First-principles data

When AlMe3 adsorbed on bare wurtzite ZnO(10-10) (coverage 0.75 per nm², reacted: split into AlC2H6 (on O and Zn) and CH3 (on Zn), 1 Al-C bond opened) is calculated with rev-vdW-DF2//r2SCAN+rVV10 (remark: not checked against measurements; counts from the monomer, though the vapour can be largely dimers; other products may be lower), the reactive adsorption energy from the gas (negative if exothermic) is -2.53 eV.
When ClF3 adsorbed on Si(111), with one H on each top Si atom (coverage 0.87 per nm², reacted: split into FCl (unbound) and 2 × F (on Si), 2 Cl-F bonds opened) is calculated with r2SCAN+rVV10 (remark: not checked against measurements; other products may be lower), the reactive adsorption energy from the gas (negative if exothermic) is -6.10 eV.
When SiMe3Cl adsorbed on bare monoclinic HfO2(-111) (coverage 0.76 per nm², reacted: split into SiC3H9 (on O) and Cl (on Hf), 1 Si-Cl bond opened) is calculated with r2SCAN+rVV10 (remark: not checked against measurements; other products may be lower), the reactive adsorption energy from the gas (negative if exothermic) is -2.52 eV.
We ran r2SCAN+rVV10 on butanal adsorbed on amorphous SiO2 with 2.1 OSiMe3 and 2.1 OH per nm² (coverage 0.69 per nm², reacted: C5H11O (with CH3 from the surface, on Si)) (remark: not checked against measurements; one small patch, and a learned potential made the glass; the surface is metastable, as it has a lower form; other products may be lower) and found that its reactive adsorption energy from the gas (negative if exothermic) is -1.93 eV.
When PH3 adsorbate on the Ti-terminated face of bare TiN(111) (coverage 1.08 per nm², reacted: split into PH (on Ti) and 2 × H (on Ti), 2 P-H bonds opened) is calculated with r2SCAN+rVV10 (remark: this method missed its lab check; the slab's magnetism is unchecked; the slab's magnetism is probably much exaggerated; other products may be lower), the reactive adsorption energy from the gas (negative if exothermic) is -5.24 eV.
We ran HSE06-D3//r2SCAN+rVV10 on HF adsorbed at the bare (0001) face of α-Al2O3 (coverage 0.73 per nm², reacted: split into F (on Al) and H (on O), 1 F-H bond opened) (remark: not checked against measurements) and found that its reactive adsorption energy from the gas (negative if exothermic) is -2.35 eV.
When HfCp(NMe2)3 adsorbed on bare rutile SnO2(110) (coverage 0.78 per nm², reacted: split into HfC9H17N2 (on O) and C2H6N (on Sn), 1 Hf-N bond opened) is calculated with r2SCAN+rVV10 (remark: not checked against measurements; depends on the slab's thickness; other products may be lower), the reactive adsorption energy from the gas (negative if exothermic) is -3.19 eV.
We ran rev-vdW-DF2//r2SCAN+rVV10 on SiMe3(NMe2) adsorbed on bare AlN(10-10) (coverage 1.08 per nm², reacted: split into SiC4H12N (on Al and N) and CH3 (on Al), 1 Si-C bond opened) (remark: not checked against measurements; other products may be lower) and found that its reactive adsorption energy from the gas (negative if exothermic) is -3.43 eV.
When AlMe3 adsorbed on bare β-Ga2O3(010) (coverage 0.73 per nm², reacted: split into AlC2H6 (on Ga and O) and CH3 (on Ga), 1 Al-C bond opened) is calculated with r2SCAN+rVV10 (remark: not checked against measurements; counts from the monomer, though the vapour can be largely dimers; the surface is metastable, as it has a lower form; other products may be lower), the reactive adsorption energy from the gas (negative if exothermic) is -4.84 eV.
When ClF3/RuAl(110), clean surface (coverage 1.00 per nm², reacted: split into Cl (on Al and Ru), F (on Al and Ru) and 2 × F (on Al), 3 Cl-F bonds opened) is calculated with rev-vdW-DF2 (remark: the same calculation in r2SCAN+rVV10 missed its lab check), the reactive adsorption energy from the gas (negative if exothermic) is -10.67 eV.
When SiH2I2 adsorbed on Ir(111)-(2×2)-O with 0.25 ML O in fcc hollows (coverage 0.98 per nm², reacted: split into SiHI (on Ir and O), OH (with O from the surface, unbound) and I (on Ir), 1 Si-H and 1 I-Si bonds opened) is calculated with r2SCAN+rVV10 (remark: not checked against measurements; other products may be lower), the reactive adsorption energy from the gas (negative if exothermic) is -4.51 eV.
We ran r2SCAN+rVV10 on Hf(NMe2)4 adsorbed on chlorinated rutile TiO2(110), with 2.6 terminal Cl and 2.6 bridging Cl per nm² (coverage 0.87 per nm², reacted: its Hf on 2 Cl and 1 O, rearranged, and in the adsorbate 1 Hf-N bond opened and 1 N-N bond formed) (remark: not checked against measurements; electrons probably enter the slab's conduction band, so it's sensitive to the cell and method; depends on the slab's thickness; other products may be lower) and found that its reactive adsorption energy from the gas (negative if exothermic) is -2.20 eV.
We ran rev-vdW-DF2//r2SCAN+rVV10 on InCl3 adsorbed on bare Ge(100), with buckled dimers (p(2×2)) (coverage 0.78 per nm², reacted: split into In (unbound) and 3 × Cl (on Ge), 3 In-Cl bonds opened) (remark: the same calculation in r2SCAN+rVV10 missed its lab check; counts from the monomer, though the vapour can be largely dimers; other products may be lower) and found that its reactive adsorption energy from the gas (negative if exothermic) is -2.91 eV.
When Ru(EtCp)2 adsorbed on bare Ru(0001) (coverage 0.99 per nm², reacted: split into RuC14H16 (on Ru) and 2 × H (on Ru), 2 C-H bonds opened) is calculated with r2SCAN+rVV10 (remark: this method missed its lab check; other products may be lower), the reactive adsorption energy from the gas (negative if exothermic) is -2.80 eV.
We ran ωB97M-V//r2SCAN+rVV10 on tBuCOOH adsorbed on hydroxylated monoclinic ZrO2(-111), with 4.5 bridging OH per nm² (coverage 0.75 per nm², reacted: split into C5H9O2 (on Zr) and H (on O), 1 O-H bond opened) (remark: not checked against measurements; other products may be lower) and found that its reactive adsorption energy from the gas (negative if exothermic) is -1.98 eV.
We ran r2SCAN+rVV10 on acetic acid (CH3COOH) on pristine MgO(100) (coverage 0.71 per nm², reacted: split into C2H3O2 (on Mg) and H (on O), 1 O-H bond opened) (remark: other products may be lower) and found that its reactive adsorption energy from the gas (negative if exothermic) is -1.63 eV.